[DFT (r2SCAN)] hexagonal SnAl5Sr2Ba3 in P-6m2, no. 187: ε″ (interband, 0.5 eV) = 21, ε″ (interband, 0.75 eV) = 26, ε″ (interband, 1 eV) = 31, ε″ (interband, 1.25 eV) = 28, ε″ (interband, 1.5 eV) = 19, ε″ (interband, 2 eV) = 21
[DFT (r2SCAN)] monoclinic Ir4La5Ca in C2/m, no. 12: ε″ (interband, 3 eV) = 15, ε″ (interband, 5 eV) = 9.4
[DFT (r2SCAN)] hexagonal V4GeC2S in P-6m2, no. 187: ε″ (interband, 0.5 eV) = 82, ε″ (interband, 0.75 eV) = 62, ε″ (interband, 1 eV) = 62, ε″ (interband, 1.25 eV) = 35, ε″ (interband, 1.5 eV) = 25, ε″ (interband, 2 eV) = 15
[DFT (r2SCAN)] rhombohedral Ga3Ni4Si in R3, no. 146: ε″ (interband, 3 eV) = 15, ε″ (interband, 5 eV) = 12
[DFT (r2SCAN)] tetragonal AlGa4RhY in P4/mmm, no. 123: ε″ (interband, 0.5 eV) = 38, ε″ (interband, 0.75 eV) = 33, ε″ (interband, 1 eV) = 28, ε″ (interband, 1.25 eV) = 24, ε″ (interband, 1.5 eV) = 25, ε″ (interband, 2 eV) = 22
[DFT (r2SCAN)] tetragonal Al4Zn3CuCa2 in P-4m2, no. 115: ε″ (interband, 3 eV) = 15, ε″ (interband, 5 eV) = 5.0
[DFT (r2SCAN)] monoclinic GaCuCa in C2/m, no. 12: ε″ (interband, 0.5 eV) = 53, ε″ (interband, 0.75 eV) = 42, ε″ (interband, 1 eV) = 36, ε″ (interband, 1.25 eV) = 23, ε″ (interband, 1.5 eV) = 21, ε″ (interband, 2 eV) = 19
[DFT (r2SCAN)] tetragonal SnZn2Sc2 in P4/mbm, no. 127: ε″ (interband, 0.5 eV) = 21, ε″ (interband, 0.75 eV) = 27, ε″ (interband, 1 eV) = 36, ε″ (interband, 1.25 eV) = 32, ε″ (interband, 1.5 eV) = 23, ε″ (interband, 2 eV) = 22
[DFT (r2SCAN)] cubic MoV3 in Fm-3m, no. 225: ε″ (interband, 3 eV) = 22, ε″ (interband, 5 eV) = 12
[DFT (r2SCAN)] orthorhombic Al5Ir6Nb in Immm, no. 71: ε″ (interband, 3 eV) = 17, ε″ (interband, 5 eV) = 10
[DFT (r2SCAN)] Mg2Zr2NiPtZn2 in P-4m2: ε″ (interband, 3 eV) = 14, ε″ (interband, 5 eV) = 9.1
[r2SCAN+rVV10] Rb3Ag2SnCl9 in P-3m1: ε″ (interband, 0.5 eV) = 0.96, ε″ (interband, 0.75 eV) = 0.98, ε″ (interband, 1 eV) = 1.0, ε″ (interband, 1.25 eV) = 1.3, ε″ (interband, 1.5 eV) = 1.8, ε″ (interband, 2 eV) = 1.1
[DFT (r2SCAN)] Sr2PdZn3Ge4 in P-4m2: ε″ (interband, 3 eV) = 13, ε″ (interband, 5 eV) = 7.5
[DFT (r2SCAN)] orthorhombic GaPtY in Pnma, no. 62: ε″ (interband, 3 eV) = 9.9, ε″ (interband, 5 eV) = 7.3
[DFT (r2SCAN)] TiPt6Zn in P4/mmm: ε″ (interband, 3 eV) = 21, ε″ (interband, 5 eV) = 5.7
[DFT (r2SCAN)] RuAgP in P4/nmm: ε″ (interband, 0.5 eV) = 3.5, ε″ (interband, 0.75 eV) = 1.9, ε″ (interband, 1 eV) = 6.3, ε″ (interband, 1.25 eV) = 9.9, ε″ (interband, 1.5 eV) = 11, ε″ (interband, 2 eV) = 23